At the r2SCAN+rVV10 level, monoclinic Cs$_3$Sm$_2$TbS$_6$ (C2/m) shows an electron effective mass of 0.49 m0.

At the r²SCAN level, orthorhombic Ag$_3$In$_2$Sn (Cmcm) shows a volume of 22 Å³ per atom.